Simulation summary

* MoHfTaS6 (space group P3m1): rVV10 theoretical electronic band gap 0.00 eV
* L12 CrPt3 (space group Pm-3m), -1.5% biaxial strain in the (001) plane: PET-OMat-S (machine-learned potential) (remark: without LO-TO splitting) highest-frequency Γ mode without LO–TO splitting 206 cm-1
* TaLiNa2S4 (space group P-42m), [100] axis strained uniaxially by +1%: PET-OMat-S+D3(BJ) (machine-learned potential) lowest optical-branch frequency at the BZ center (negative for an imaginary mode) 27.74 cm-1
* VY2PO8 (space group I-4m2): MN15-L electron effective mass 1.70 m₀
* CdPt2Fe (space group P4/mmm): PBEsol (remark: without LO-TO splitting) highest-frequency Γ mode without LO–TO splitting 260 cm-1
* CaY2SnO6 (space group R3), +4.5% biaxial strain in the (10-10) plane: GW (G0W0 from PBE) theoretical electronic band gap 4.83 eV
* CaMgBiBr (space group R-3m): HISS+SOC theoretical electronic band gap 1.53 eV
* Co4IrHf (space group F-43m): r²SCAN+rVV10 (remark: doubtful: it includes the strain energy of another functional's geometry) formation enthalpy -0.31 eV/atom
* Ni2SrF6 (space group P-31m): r2SCAN net spin moment 0.44 μ_B/atom
* Zr3Mg (space group I4/mmm): LDA volume per atom 21.0 A^3/atom
* CaF2-type nickel disilicide, (110)-plane biaxial strain: -2.25%, cell clamped out of plane: GFN1-xTB (tight binding) (remark: without LO-TO splitting) highest-frequency Γ mode without LO–TO splitting 241 cm-1
* AuIr3 (space group Cmmm), in the Pt3Au lattice: PBEsol electronic DOS in a window of about ±0.2 eV centered on the Fermi energy 1.562 states/eV per atom, isotropically averaged Drude plasma energy 6.723 eV, direction-averaged ρλ 4.986 10⁻¹⁶ Ω m²
* NbMo2Sb (space group P42/mmc): PET-MAD-S 1.6 (machine-learned potential) lowest optical-branch frequency at the BZ center (negative for an imaginary mode) 102.7 cm-1
* AlGa2N2P (space group P3m1): PBEsol volume per atom 13.7 A^3/atom
* V3Ga (vanadium-gallium) (space group Pm-3n), in the Nb3Ga lattice: PBEsol lowest optical-branch frequency at the BZ center (negative for an imaginary mode) -132.8 cm-1
* LiRbCl2 (space group P4/nmm), [001] axis strained uniaxially by +0.8%: DD-r²SCANH+SOC theoretical electronic band gap 8.36 eV
* In2GaSb3 (space group Cmc21): r2SCAN density ρ 5.571 g cm⁻³, avg. NN distance rNN 2.744 Å, a 4.520 Å, b-axis lattice constant 23.54 Å, cell parameter along the c axis 7.449 Å, average nearest-neighbor distance at the 4-coordinate Sb site 2.780 Å
* B1 hafnium(III) nitride, sheared by +5.4% between the [001] and [110] axes: r2SCAN lowest optical-branch frequency at the BZ center (negative for an imaginary mode) 486.9 cm-1
* AgCu4Sr (space group F-43m): r2SCAN ρ(300 K) 22.2 μΩ·cm
* Mo2NbW6Ta3 (space group Immm): PBEsol longitudinal wave speed cL in a polycrystal 5.144 km/s, shear sound speed (polycrystalline) 2.702 km/s, θD from elastic constants 356.1 K
* L12 HfPt3 (space group Pm-3m), -0.75% biaxial strain in the (001) plane: LDA theoretical electronic band gap 0.00 eV
* Zr4BN3 (space group Pm-3m): LDA lowest optical-branch frequency at the BZ center (negative for an imaginary mode) 210.2 cm-1
* GaRu2Sc3 (space group P4/mmm): PBEsol (remark: without LO-TO splitting) highest-frequency Γ mode without LO–TO splitting 316 cm-1
* HfLu2O5 (space group Cmcm): r2SCAN (remark: without LO-TO splitting) highest-frequency Γ mode without LO–TO splitting 732 cm-1